Calculations on HfSTe (P3m1, no. 156) (+2% uniaxial strain along [11-20]) with PBE+D3(BJ) yield a length of lattice vector a of 3.744 angstrom, a unit-cell parameter c of 6.217 angstrom, a calculated density of 7.357 g/cm^3, a mean nearest-neighbour distance of 2.644 angstrom, a minimum first-shell distance around S of 2.529 angstrom and a longest center-to-vertex distance in the S coordination polyhedron of 2.539 angstrom. Calculations on TiPtSi2 (Pmmm, no. 47) (-3.6% uniaxial strain along [010], other dimensions held) with PBEsol yield a density of states within about 0.4 eV of the Fermi energy of 0.542 states/eV per atom and a uniaxial normal stress (compression negative) of -9.212 GPa. Calculations on L12 Fe3Ge with PBE yield a total magnetic moment per atom of 1.57 μB/atom. Experiment gives it a saturation moment per atom of 1.65 μB (cubic L1_2 (ε1), 0 K). With PBEsol, we obtain for Ni3AgN (Pm-3m) a formation energy of -0.07 eV per atom.